OH-terminated α-cristobalite SiO2(101) with 4.9 single Si-OH groups per nm², band of the Si-O stretch of OH bonded to Si (mixed with the bend of OH bonded to Si; motion of the slab's own bonds; the higher in wavenumber of 2 such; one mode per cell) at the reacting site before the step O-SiMe3* + SiH2Cl2 → O-SiH2Cl* + SiMe3Cl (earlier: SiMe3(NMe2) binds at O-H and loses NMe2 as HNMe2), supercell cross-section 1.6 nm² by PBEsol (remark: not checked against measurements) -> infrared intensity (per cell, field normal to the surface) 0.0 km/mol
hydroxylated monoclinic HfO2(-111), with 2.3 terminal OH and 2.3 bridging OH per nm², band of the rock of CH3 bonded to Si (the 3rd highest in wavenumber of 3 such; one mode per cell) at the reacting site after the step O-H* + SiMe3Cl → O-SiMe3* + HCl, 1.3 nm² cell by PBEsol (remark: not checked against measurements; the product may have lower forms; rough, from few k-points) -> infrared intensity (per cell, summed over both in-plane directions) 0.6 km/mol
Si(111), with one OH on each top Si atom, band of the Si-O stretch of OH bonded to Si (the higher in wavenumber of 2 such; one mode per cell) at the reacting site before the step O-H* + HfCl4 → O-HfCl3* + HCl, 1.2 nm² cell by rev-vdW-DF2 (remark: not checked against measurements; an idealized termination) -> infrared intensity (per cell, field normal to the surface) 270 km/mol
(0001)-oriented β-Si3N4 with 6.0 NH2 and 6.0 NH surface species per nm², band of the Si-N stretch of NH2 bonded to Si (2 modes per cell) at the reacting site after the step N-H* + Mo(NtBu)2(NMe2)2 → N-Mo(NtBu)2(NMe2)* + HNMe2, supercell cross-section 1.5 nm² by PBEsol (remark: not checked against measurements; the product may have lower forms; rough, from few k-points) -> infrared intensity (per cell, summed over both in-plane directions) 280 km/mol